According to r2SCAN+rVV10//rev-vdW-DF2, SiCl3 adsorbed on Rh(100) (remark: the same calculation in rev-vdW-DF2 missed its lab check; some starts fell apart, so it may be short-lived) has a ΔEf (vs. HCl(g), SiH₄(g), H₂(g)) of -4.85 eV.
At the r2SCAN+rVV10//rev-vdW-DF2 level, N atom adsorbed on the Al/Ru-terminated (110) surface of RuAl (remark: the same calculation in rev-vdW-DF2 missed its lab check; the slab's lower magnetic state isn't used) shows a formation energy relative to NH₃(g) and H₂(g) of -0.07 eV.
At the r²SCAN level, fluorine substituting for oxygen in amorphous indium zinc oxide with In:Zn = 1:3 (fourfold oxygen site, bonds before substitution 1.93, 2.02 and 2.03 Å to Zn and 2.11 Å to In, εF at the CBM, ½F₂ and ½O₂ as references) (remark: a learned potential made the glass; not checked against measurements; one site in one model) shows an E_f (q = +1) of -1.07 eV.
At the r²SCAN level, the C interstitial near the SiO₂/4H-SiC(11-20) interface (1.3 Å into the amorphous SiO2 from interface 2, bonded to 1 C + 1 H + 1 O + 1 Si at charge +2, bonded to 1 O + 2 Si at charge -2, Fermi level at the VBM of 4H-SiC, against graphite) (remark: one site in one model; includes a wider rearrangement of the stack; not checked against measurements) shows an E_f (q = -1) of 6.92 eV and an E_f (q = -2) of 10.25 eV.
At the HISS level, an O-vacancy defect close to the Al₂O₃ (amorphous)/ZnO(11-20) heterointerface (5.6 Å into the ZnO from interface 2, at a site bonded to 4 Zn, Fermi level at the VBM of ZnO, against O2 molecules) (remark: one site in one model; not checked against measurements) shows an E_f (q = +2) of -0.06 eV, an E_f (q = +1) of 2.44 eV and an E_f (q = 0) of 4.44 eV.
At the r2SCAN+rVV10//rev-vdW-DF2 level, cyclo-C(O)CCHCHCCCH₂CH₂ adsorbed on Ir(100) (remark: the same calculation in rev-vdW-DF2 missed its lab check) shows a ΔEf (vs. H₂O(g), CH₄(g), H₂(g)) of 7.82 eV.
At the rev-vdW-DF2 level, surface-bound Ni(CH₂CHCH₂) on aluminum-terminated Ni₂Al₃(10-11) (remark: this method missed its lab check) shows a formation energy w.r.t. Ni(s) + CH₄(g) + H₂(g) of 1.48 eV.
At the HSE level, missing O atom near the interface of an Al₂O₃ film on Si(001) (1.0 Å into the amorphous Al2O3 from interface 2, the lower (001) face of Si against Al2O3, at a site bonded to 2 Al + 1 Si, Fermi level at the VBM of Si, against O2 molecules) (remark: one site in one model; a nearby site is lower; a lower state of another sort isn't counted; not checked against measurements) shows an E_f (q = 0) of 4.50 eV.
At the r²SCAN level, interstitial H near the interface of Al2O3 on cation-terminated In0.5Ga0.5As(001) (5.1 Å into the amorphous Al2O3 from interface 1, the upper cation-terminated (001) face of In0.5Ga0.5As against Al2O3, bonded to 1 O at charge +1, bonded to 2 Al at charge -1, Fermi level at the VBM of In0.5Ga0.5As, against H2 molecules) (remark: one site in one model; includes a wider rearrangement of the stack; not checked against measurements) shows an E_f (q = +1) of -1.44 eV.
According to HISS, interstitial hydrogen near the interface between amorphous HfO₂ and monolayer WSe₂ (0.3 Å into the monolayer WSe2 from interface 1, bonded to 1 O at charge +1, bonded to 1 Hf at charge -1, Fermi level at the VBM of monolayer WSe2, against H2 molecules) (remark: one site in one model; not checked against measurements) has an E_f (q = +1) of -1.48 eV and an E_f (q = -1) of 1.93 eV.
According to HISS, N interstitial near the amorphous Al₂O₃/amorphous InGaZn₄O₇ interface (1.7 Å into the amorphous InGaZn4O7 from interface 1, bonded to 1 Al + 2 O at charge +3, bonded to 1 O + 3 Zn at charge -1, Fermi level at the VBM of amorphous InGaZn4O7, against N2 molecules) (remark: one site in one model; not converged with the cell's size; its depth differs with its charge; not checked against measurements) has an E_f (q = +3) of -3.68 eV and an E_f (q = +2) of -2.04 eV.
At the HSE06 (relaxed in HSE06) level, interstitial O in amorphous In-Ga-Zn oxide (In:Ga:Zn = 1:3:2) (mean over sites, Fermi level at the conduction band minimum, against ½O2) (remark: a learned potential made the glass; not checked against measurements, and a related check on crystals missed) shows an E_f (q = -1) of 0.07 eV.
According to RPBE//rev-vdW-DF2, CH2 adsorbed on Mo(110) precovered with 2.3 (EtCp) per nm² (1.75 nm² cell) (remark: the same calculation in rev-vdW-DF2 missed its lab check on clean surfaces) has a formation energy relative to CH₄(g) and H₂(g) of 1.18 eV.
According to r²SCAN, Cl_i in a-In-Ga-Zn-O (In:Ga:Zn = 2:1:1) (at a site where it rests at charge -1 as a chloride ion, with Cl bonded to Zn at 2.42 Å, In at 2.55 Å, Zn at 2.69 Å, Fermi level at the conduction band minimum, against ½Cl2) (remark: a learned potential made the glass; not checked against measurements; one site in one model) has an E_f (q = -1) of -1.02 eV.
According to RPBE//rev-vdW-DF2, SiH₂Cl on Co/Si-terminated CoSi(100) with preadsorbed Cp (1.9 nm⁻²) (slab cell with a surface area of 1.56 nm²) (remark: the same calculation in rev-vdW-DF2 missed its lab check on clean surfaces) has a ΔEf (vs. SiH₄(g), HCl(g), H₂(g)) of -1.43 eV.
According to HSE06 (relaxed in HSE06), O_i in a-In-Ga-Zn-O (In:Ga:Zn = 2:3:1) (site hosting a peroxo group at defect charge 0, one O neighboring Ga at 2.09 Å and In at 2.26 and 2.42 Å, its partner In at 2.18 and 2.28 Å, Fermi level at the bottom of the conduction band, with respect to 1/2 O₂) (remark: a learned potential made the glass; not checked against measurements, and a related check on crystals missed; one site in one model; includes a lasting rearrangement of the glass; a lower form of another sort isn't counted) has an E_f (q = -1) of 0.15 eV.
At the HISS level, interstitial O in amorphous Ga-Zn oxide (Ga:Zn = 5:1) (at a site where it rests at charge 0 as a peroxide ion, with O bonded to Ga at 1.89 Å, and O bonded to Ga at 1.93 Å, Ga at 1.96 Å, Fermi level at the conduction band minimum, against ½O2) (remark: a learned potential made the glass; not checked against measurements, and a related check on crystals missed; a single hole may be bound too weakly; one site in one model; a lower form of another sort isn't counted) shows an E_f (q = -1) of -0.17 eV.
According to r2SCAN+rVV10//rev-vdW-DF2, SiH₃SiH₂ adsorbed on silicon-terminated Mo₃Si(110) after deposition of 8.9 at./nm² of silicon (slab cell with a surface area of 1.35 nm²) (remark: the same calculation in rev-vdW-DF2 missed its lab check on clean surfaces) has a formation energy relative to SiH₄(g) and H₂(g) of -0.97 eV.
According to rev-vdW-DF2, TiCl adsorbed on Al-terminated Al3Ti(110) precovered with 10.7 C per nm² (1.4 nm² cell) (remark: this method missed its lab check on clean surfaces; the surface itself rearranges; an adsorbed state may be short-lived; the layer has a lower arrangement that the search missed; may include a further rebuilding of the surface) has a formation energy w.r.t. Ti(s) + HCl(g) + H₂(g) of -3.69 eV.
According to r2SCAN+rVV10, interstitial hydrogen near the interface between amorphous Al₂O₃ and monolayer MoS₂ (2.4 Å into the amorphous Al2O3 from interface 1, bonded to 1 O at charge +1, bonded to 1 H at charge -1, Fermi level at the VBM of monolayer MoS2, against H2 molecules) (remark: one site in one model; the defect moves or rebonds away from this site; not checked against measurements) has an E_f (q = -1) of 2.91 eV.
At the optB88-vdW//rev-vdW-DF2 level, Si-terminated HfSi(210) (lattice constants b < c < a) with adsorbed SiH₃SiH₂SiH₂ (remark: the same calculation in rev-vdW-DF2 missed its lab check; an adsorbate has partly split) shows a formation energy relative to SiH₄(g) and H₂(g) of -2.14 eV.
At the HISS level, H_i near Al₂O₃/In-terminated InP(001) (4.4 Å into the amorphous Al2O3 from interface 1, the upper cation-terminated (001) face of InP against Al2O3, bonded to 1 O at charge +1, bonded to 2 Al at charge -1, Fermi level at the VBM of InP, against H2 molecules) (remark: one site in one model; its depth differs with its charge; not checked against measurements) shows an E_f (q = +1) of -2.31 eV.
According to HISS, Ga substituting for As near the interface of Al₂O₃ with As-terminated GaAs(001) (3.4 Å into the GaAs from interface 2, the lower As-terminated (001) face of GaAs against Al2O3, at a site bonded to 4 Ga, Fermi level at the VBM of GaAs, against α-Ga and grey As) (remark: one site in one model; not converged with the cell's size; a hybrid's energy for a metal is a doubtful reference; not checked against measurements) has an E_f (q = 0) of 2.34 eV.
At the RPBE//rev-vdW-DF2 level, ring adsorbate cyclo[CH₂CH₂CHCHCH] on θ-CuAl₂(101) (Al/Cu-terminated) (remark: the same calculation in rev-vdW-DF2 missed its lab check) shows a formation energy relative to CH₄(g) and H₂(g) of 6.15 eV.